First-principles data

thermal ALD of iridium on Ir(111) from (ethylcyclopentadienyl)(1,3-cyclohexadiene)iridium(I) with consecutive O2 and CH3OH pulses, doses: 10 Pa for 2 s then 100 Pa for 10 s then 100 Pa for 10 s, with 5 s purges, chd: 1,3-cyclohexadiene by a mean-field microkinetic model on r²SCAN+rVV10//rev-vdW-DF2 (worse than guessing on published processes) (remark: this model missed its lab check; the model has no sink for the precursor's carbon, so any that stays limits growth; no sign that the precursor is stable) => highest temperature of the ALD window (scanned from 50 to 400 °C) 375 °C
three-step thermal ALD of Ru on the Ru(0001) surface with sequential RuOF4, HI and H2 exposures, doses: 10 Pa for 2 s then 100 Pa for 10 s then 100 Pa for 10 s, with 5 s purges by a mean-field microkinetic model on r²SCAN+rVV10//rev-vdW-DF2 (worse than guessing on published processes) (remark: this model missed its lab check; depends on steps whose barriers are unknown; the window has gaps) => highest temperature of the ALD window (scanned from 50 to 400 °C) 400 °C
thermal ALD of Rh on Rh(111) from RhF6, then HCOOH, doses: 10 Pa for 2 s then 100 Pa for 10 s, with 5 s purges by a mean-field microkinetic model on RPBE//rev-vdW-DF2 (worse than guessing on published processes) (remark: this model missed its lab check; saturation is unsure, as dense layers rebuild the surface; near this end, etching may be this functional's error) => highest temperature of the ALD window (scanned from 50 to 400 °C) 325 °C
thermal atomic layer deposition of molybdenum on Mo(110) from bis(cyclopentadienyl)molybdenum dihydride followed by O3 and then H2, doses: 10 Pa for 2 s then 100 Pa for 10 s then 100 Pa for 10 s, with 5 s purges by a mean-field microkinetic model on rev-vdW-DF2 (worse than guessing on published processes) (remark: this model missed its lab check; the model has no sink for the precursor's carbon, so any that stays limits growth; no sign that the precursor is stable; saturation is unsure, as dense layers rebuild the surface; rests on which adsorbates are assumed to crowd each other; the precursor may go on decomposing, so the real window may end far lower; the film may be impure) => highest temperature of the ALD window (scanned from 50 to 400 °C) 400 °C